Calculated properties

* Hf-Nb-Al compound Hf<sub>3</sub>NbAl<sub>8</sub> [R3m]: r2SCAN mean atomic volume 16.8 Å³ per atom
* Na<sub>2</sub>ZnSiO<sub>4</sub> [Pna2<sub>1</sub>]: r2SCAN shear modulus of elasticity 33.0 GPa, modulus of elasticity 87.3 GPa, Poisson coefficient 0.32, mass density 3.37 g/cm^3, bulk modulus under hydrostatic loading 76.0 GPa, universal elastic anisotropy index 1.5; vs experiment: Na2ZnSiO4 (Pc): density = 3.4 g/cm³ (single crystal)
* hafnium vanadium boride Hf<sub>2</sub>VB<sub>2</sub> [P4/mbm]: r2SCAN shear modulus of elasticity 147 GPa, modulus of elasticity 350 GPa, Poisson coefficient 0.19, mass density 10.8 g/cm^3, bulk modulus under hydrostatic loading 186 GPa, universal elastic anisotropy index 0.15
* potassium strontium scandium chloride KSrScCl<sub>6</sub> [P-31c]: r²SCAN+rVV10 distance to the convex hull 33 meV/atom, cohesive energy E<sub>c</sub> 4.25 eV per atom, mass density 2.36 g/cm^3
* LiMoBr6 [C2/m]: r²SCAN+U+rVV10 opposite-spin valence band edge below the VBM 0.10 eV, spin splitting between the conduction band edges 1.55 eV
* lanthanum platinum arsenide La<sub>3</sub>Pt<sub>4</sub>As<sub>4</sub> [Immm]: r2SCAN As 4s electron count per atom (filled states) 1.5, centroid of the occupied As 4s PDOS (E<sub>F</sub> = 0) -11.95 eV, As 4p electron count per atom (filled states) 3.6, centroid of the occupied As 4p PDOS (E<sub>F</sub> = 0) -4.21 eV
* Ta-Re-Be compound Ta<sub>2</sub>ReBe<sub>2</sub> [P4/mbm]: r2SCAN g(E<sub>F</sub>) 0.29 per eV per atom
* SbSe [Imm2]: HSE06 calculated band gap E<sub>g</sub> 0.00 eV